First-principles data

| crystal | case | method | remark | Arrhenius activation energy for product desorption into the gas phase at 250 °C [eV] | base-10 logarithm of the product desorption rate constant in s⁻¹ at 250 °C |
|---|---|---|---|---|---|
| bare Mo(110) | reaction C4H10N* + H2 → BuNH2 + H* at a full inhibitor layer of butylamine (bound by BuNH2 → C4H10N* + ½ H2; 5.9 per nm²), 1.54 nm² cell, gas at 10 Pa | transition-state theory on rev-vdW-DF2//r2SCAN+rVV10 | r2SCAN+rVV10 missed its lab check on layers' densities and losses | 0.95 | 8.8 |
| Si(100)-(2×1), with one H on each dimer atom, carrying the product of MoOCl4 → MoOCl3* + Cl* (opening one of the surface's Si-Si bonds) | reaction MoCl3(μ-O)* + H2 → MoHCl2(μ-O)* + HCl, in-plane cell area 1.18 nm², pressure of the gas 10 Pa | transition-state theory on HSE06-D3(BJ)//r2SCAN+rVV10 | not checked against measurements; other bonds change too; the precursor's own reaction is doubtful | 0.27 | 12.0 |